Calculated properties

At the r2SCAN+D3(BJ) level, a two-dimensional (2D) nanosheet of germanium monophosphide (parallel bilayer, P-on-P stacking) shows an ionization potential (IP) of 5.7 eV.

At the DFT (LDA) level, a two-dimensional (2D) nanosheet of nickel(IV) oxide shows an ionization potential (IP) of 8.4 eV.

At the DFT (LDA) level, a two-dimensional (2D) nanosheet of cadmium(II) bromide (bilayer, parallel stacking, Br above subsurface Br) shows an ionization potential (IP) of 7.2 eV.

At the TASK level, a two-dimensional (2D) nanosheet of LaFI$_{2}$ (two monolayers stacked with a 180° twist, iodine above lanthanum) shows an ionization potential (IP) of 7.0 eV.

According to rVV10, a sheet of Mg2Ga2S5 (two layers, turned 180°, S over S) has an ionization potential (IP) of 5.7 eV.

According to rev-vdW-DF2, a sheet of Pb2Bi2S5 (two layers, parallel, S over Bi) has an ionization potential (IP) of 6.3 eV.

According to HSE06+D3(BJ), a two-dimensional (2D) nanosheet of InGaSSe$_{2}$ (two monolayers stacked with a 180° twist, selenium above gallium) (remark: doubtful: the run may have ended in a false, metastable or unconverged electronic or spin state) has an ionization potential (IP) of 3.9 eV.

At the r2SCAN+D3(BJ) level, a two-dimensional (2D) nanosheet of Po$_{2}$Bi$_{2}$S (parallel bilayer, Po-on-Po stacking) shows an ionization potential (IP) of 5.0 eV.

According to DFT-r2SCAN, a sheet of VSe2H (two layers, turned 180°, Se over Se) has an ionization potential (IP) of 5.9 eV.

At the r2SCAN+D3(BJ) level, a two-dimensional (2D) nanosheet of ordered InSe$_{0.5}$S$_{0.5}$ (parallel-stacked bilayer, S on top of In) (remark: doubtful) shows an ionization potential (IP) of 6.0 eV.

According to rVV10, a sheet of SnHgSe2 (two layers, turned 180°, Se over Sn) (remark: doubtful) has an ionization potential (IP) of 4.7 eV.

At the DFT-HSE06 level, a two-dimensional (2D) nanosheet of PbAt$_{2}$ (bilayer, parallel stacking, At above subsurface At) shows an ionization potential (IP) of 6.3 eV.

According to DFT-HSE06, a sheet of SnAt2 (two layers, turned 180°, At over Sn) has an ionization potential (IP) of 5.7 eV.

According to HSEsol, a two-dimensional (2D) nanosheet of CaMgSbI (bilayer, one layer rotated by 180°, I directly above I) has an ionization potential (IP) of 5.6 eV.

According to DFT (LDA), a sheet of SiS2 (two layers, parallel, S over a deeper S) has an ionization potential (IP) of 6.6 eV.

According to rVV10, a two-dimensional (2D) nanosheet of boron monoselenide (bilayer, one layer rotated by 180°, Se directly above Se) has an ionization potential (IP) of 5.7 eV.

According to HSE03, a two-dimensional (2D) nanosheet of NbS$_{2}$H (parallel-stacked bilayer, S on top of H) has an ionization potential (IP) of 6.7 eV.

According to r2SCAN+rVV10, a sheet of Te2As2S (two layers, parallel, Te over As) has an ionization potential (IP) of 4.9 eV.

At the HSE06+D3(BJ) level, a two-dimensional (2D) nanosheet of ordered In$_{0.5}$Ga$_{0.5}$Se (180°-twisted bilayer with Se in the hollow position) (remark: doubtful) shows an ionization potential (IP) of 5.8 eV.

At the HSE06+D3 level, a two-dimensional (2D) nanosheet of SrH$_{2}$S$_{2}$ shows an ionization potential (IP) of 6.0 eV.

At the rVV10 level, a two-dimensional (2D) nanosheet of PbZnSeTe (parallel-stacked bilayer, Se on top of Zn) (remark: doubtful) shows an ionization potential (IP) of 5.4 eV.

At the DFT (LDA) level, a sheet of Po3Bi2 (two layers, parallel, Po over Po) shows an ionization potential (IP) of 4.7 eV.

According to r2SCAN+D3(BJ), a two-dimensional (2D) nanosheet of ordered Ga$_{0.5}$Al$_{0.5}$Se$_{0.5}$S$_{0.5}$ (parallel bilayer, Se-on-Se stacking) (remark: doubtful) has an ionization potential (IP) of 5.1 eV.

At the r2SCAN+D3(BJ) level, a sheet of Sb2SSe2 shows an ionization potential (IP) of 5.6 eV.